First-principles data

Crystal, Symmetry, System, Method, Remark, Result
rhombohedral CdGa4Sb4S, R3m, +0.8% uniaxial deformation along [11-20], DFT-PBEsol, -, volume 28.0 Å³/atom
rhombohedral InB2Al4N7, R3m, -, DFT-r2SCAN, -, mean electron mass 0.63 m_e
monoclinic Nb2TaSiGe5, C2, +1.2% equibiaxial strain in (001), DFT-HSE06, -, volume 16.0 Å³/atom
trigonal Ni2AuCuSn4, P-31m, -, r2SCAN+rVV10, -, calculated band gap 0.00 eV
rhombohedral MoAl5, R-3c, -, DFT-r2SCAN, -, density of states within about 0.4 eV of the Fermi level 0.258 states/eV per atom; energy relative to the P321 structure 3.00 meV/atom
hexagonal SrCaNI, P6_3mc, -, BEEF-vdW, -, longitudinal speed of sound in a polycrystal 4.259 km/s; transverse speed of sound in a polycrystal 2.450 km/s; elastic Debye temperature 274.2 K
orthorhombic ordered Fe7Al0.5Ga0.5, Cmmm, -, DFT-HSE06, -, calculated band gap 0.00 eV
Nb4CoPt3Si4, Pm, -, vdW-DF, -, density of states within about 0.4 eV of the Fermi level 0.574 states/eV per atom
trigonal ScBi3Sb2Te9, P3m1, +0.5% uniaxial deformation along [11-20], HSE06+D3, -, volume 33.1 Å³/atom
cubic ordered Ta0.75Nb0.25FeCoGa, P-43m, P = 4 GPa, DFT-PBEsol, -, lattice constant a 5.828 Å; density 11.52 g/cm³; mean distance to the nearest neighbour 2.522 Å; shortest distance from Ta to its first shell of neighbours 2.522 Å; longest distance from Ta to its first shell of neighbours 2.524 Å; change in volume -1.639 %
CMn2, C2/m, spins 90° spiral, DFT-HSE06, doubtful: it includes the strain energy of another functional's geometry, energy relative to the parallel start 143.7 meV per Mn atom
rhombohedral Ga5Al2As5Sb2, R3m, -, PET-OMAD-S+D3(BJ) (machine-learned potential), -, lowest optical phonon at the zone centre (negative if imaginary) 29.87 cm⁻¹